| compound | symmetry | case | theory | remark | result |
|---|---|---|---|---|---|
| otherwise hydrogen-terminated 4H-SiC(11-20) surface | - | reaction F* + H* → HF(g) (recombinative desorption) at two bonded surface atoms (Si-F and C-H), lateral cell size 1.07 nm² | r²SCAN+rVV10 | so low a frequency is only rough | lower bound on the transition state's imaginary frequency 52 cm-1 |
| hydroxylated monoclinic HfO2(-111), with 2.3 terminal OH and 2.3 bridging OH per nm² | - | O atom (in C6H14O2Ti; bonded to C and Ti) of the adsorbed product of the step O-H* + O-Ti(OiPr)3* → (O)2Ti(OiPr)2* + iPrOH (earlier: Ti(OiPr)4 binds at O-H and loses OiPr as iPrOH), coverage 0.76 per nm² | r²SCAN on r²SCAN+rVV10 geometries | the product may have lower forms | Bader charge of O (ground state) -1.13 e; Bader charge of O (with the core hole, counting its charge) -0.69 e; adsorbate's gain of Bader electrons with the core hole (which overstates the charge transfer) 0.31 |
| gas-phase ligand exchange Rh(Me-amd)(CO)2 + SiH3N(CH3)2 → Rh(N(CH3)2)(CO)2 + SiH3N(C(CH3)(NCH3))(CH3) | - | Me-amd: N,N'-dimethylacetamidinate | transition-state theory with Eckart tunneling on PBE0-D3(BJ)//ωB97X-D3(BJ) | not checked against measurements; in ωB97M-V at 300 °C it's limited by the products' separation, so only an upper bound | log10 of the rate constant in cm³ molecule⁻¹ s⁻¹ (100 °C, high-pressure limit) -24.2; log10 of the rate constant in cm³ molecule⁻¹ s⁻¹ (200 °C, high-pressure limit) -21.0; log10 of the rate constant in cm³ molecule⁻¹ s⁻¹ (300 °C, high-pressure limit) -19.2; log10 of the rate constant in cm³ molecule⁻¹ s⁻¹ (400 °C, high-pressure limit) -18.5 |
| Cu2Al3 | P-3m1 | isolated [2-1-10] wire in vacuum, 0.74 nm in diameter,, 12 atoms/cell, cell formula Al7Cu5 | r2SCAN meta-GGA | - | share of the bulk's bonds lost in the ideal cut (bonds of up to 3 Å) 33 %; share of undercoordinated atoms in the ideal cut 83 % |